Calculated properties

Cd2AlAsS2 in R3m by r2SCAN+rVV10 => formation energy per atom -0.74 eV atom⁻¹
LuAg3Sb2 in P-3m1, no spin by r2SCAN+rVV10 => formation energy per atom -0.31 eV atom⁻¹
CoGaGe2 in P4/nmm by DFT (r2SCAN) => formation energy per atom 0.00 eV atom⁻¹
NNbZn in P4mm, tetragonal by DFT (r2SCAN) => formation energy per atom -0.58 eV atom⁻¹
GeO$_4$Sn$_2$ in P2$_1$/c, monoclinic by r2SCAN+rVV10 => formation energy per atom -1.53 eV atom⁻¹
tetragonal InTe by r2SCAN+rVV10 => formation energy per atom -0.37 eV atom⁻¹ [observed: formation enthalpy = -17.2 kcal/mol (298 K)]
CoN$_3$Sr$_4$ in Cmmm, orthorhombic by DFT (r2SCAN) => formation energy per atom -0.59 eV atom⁻¹
AgMoO$_5$P in C2/c, monoclinic by r2SCAN+U => formation energy per atom -1.93 eV atom⁻¹
Ta2Au2Ge in Cmcm by DFT (r2SCAN) => formation energy per atom 0.00 eV atom⁻¹
TaNbS in P4/nmm by r2SCAN+rVV10 => formation energy per atom -0.79 eV atom⁻¹
NiSe$_4$ in C2/m, monoclinic by r2SCAN+rVV10 => formation energy per atom 0.04 eV atom⁻¹
CsHg$_2$O$_2$ in P$\bar{1}$, triclinic by SCAN => formation energy per atom -0.73 eV atom⁻¹
Gd$_3$O$_4$ in P$\bar{3}$m1, trigonal by DFT (r2SCAN) => formation energy per atom -3.51 eV atom⁻¹
AuBiCd$_2$S$_4$ in Cmmm, orthorhombic by DFT (r2SCAN) => formation energy per atom -0.40 eV atom⁻¹
LiScZr5S8 in P31 by DFT (r2SCAN) => formation energy per atom -1.89 eV atom⁻¹
In$_2$O$_5$Sn$_2$ in P$\bar{3}$m1, trigonal by r2SCAN+rVV10 => formation energy per atom -1.42 eV atom⁻¹